We ran r²SCAN+rVV10 on SiH3(NMe2) adsorbed on α-cristobalite SiO2(101) with 4.9 F per nm² (coverage 0.61 per nm², intact) and found that its surface deformation energy is 0.01 eV, its E$_{def}$(adsorbate) is 0.02 eV, its E$_{int}$ between the deformed adsorbate and surface is -0.43 eV and its E$_{c}$^nl contribution to E$_{ads}$ is -0.26 eV.
We ran r²SCAN+rVV10 on CF$_{4}$ on clean α-Al$_{2}$O$_{3}$(0001) (molecularly adsorbed at 0.73 per nm²) and found that its surface deformation energy is 0.07 eV, its E$_{def}$(adsorbate) is 0.11 eV, its E$_{int}$ between the deformed adsorbate and surface is -0.63 eV, its E$_{c}$^nl contribution to E$_{ads}$ is -0.19 eV, its adsorption-induced change in zero-point energy is 0.02 eV and its highest harmonic wavenumber of the adsorbate is 1321 1/cm.